DFT results

When a defect pair of a S-for-N substitution and a Mn-for-Ga substitution in alpha-GaN (charge 0, spin 5/2, about Cs symmetry, nucleus: Ga with 4 N at 1.91 to 1.96 Å, 3.22 Å from the atom with the most spin, mean of 2 alike) is calculated with DD-PBE0 on HSE06 geometries, the nuclear quadrupole coupling constant (NQCC) of gallium-69 is -9.72 MHz and the atomic spin population (Voronoi partitioning) is 0.009 electrons.

When a Bi-for-Ga substitution in β-Ga2O3 in C2/m, No. 12 (charge +1, spin 1/2, on the Ga site with 6 O at a mean 2.00 Å, about Cs symmetry, nucleus: Ga with 4 O at 1.81 to 1.85 Å, 3.44 Å from the atom with the most spin, mean of 2 alike) is calculated with r²SCAN on HSE06 geometries, the nuclear quadrupole coupling constant (NQCC) of gallium-69 is -25.2 MHz and the atomic spin population (Voronoi partitioning) is 0.004 electrons.

We ran r²SCAN on HSE06 geometries on a defect pair of a Ga-for-In substitution and a C-for-O substitution in bixbyite In2O3 (charge +3, spin 1/2, on the In site with 6 O at a mean 2.19 Å, about C1 symmetry, nucleus: Ga with 3 O at 1.85 to 1.86 Å and 1 C at 1.91 Å, part of the defect, 3.31 Å from the atom with the most spin) (remark: probably depends on the cell's size) and found that its nuclear quadrupole coupling constant (NQCC) of gallium-69 is 37.0 MHz and its atomic spin population (Voronoi partitioning) is 0.024 electrons.

When a defect pair of a Mg-for-Zn substitution and a Li-for-Zn substitution in monoclinic InGaZnO4 in P2/m, No. 10 (Ga and Zn ordered in rows, charge 0, spin 1/2, about C1 symmetry, nucleus: Ga with 5 O at 1.87 to 2.11 Å, 1.91 Å from the atom with the most spin) is calculated with r²SCAN on HSE06 geometries (remark: the sign means little, as η is near 1), the nuclear quadrupole coupling constant (NQCC) of gallium-69 is -11.3 MHz.